Computed values

When an F atom (in F5Mo; bonded to Mo) of the adsorbed product of the step MoF6 → MoF5* + F* on pristine Cu(111) (surface concentration Γ = 1.14 nm⁻²) is calculated with r²SCAN+rVV10 (remark: may be in another magnetic state; the product may have lower forms), the bond length F-Mo is 1.85 Å and the height above the adsorbate-free surface's top heavy atom is 3.9 Å.

When an F atom (bonded to Mo, and to Zn of the surface) of intact adsorbed MoF6 on hydroxylated wurtzite ZnO(0001) surface with 5.6 OH per nm² in bridge sites (surface concentration Γ = 0.92 nm⁻²) is calculated with r²SCAN+rVV10 (remark: the slab has an unscreened polarization field; partly dissociated, with a bond stretched by over 18%; a bond of the surface opens), the bond length F-Mo is 2.11 Å, the bond length F-Zn (to the surface) is 2.15 Å and the height above the adsorbate-free surface's top heavy atom is 0.3 Å.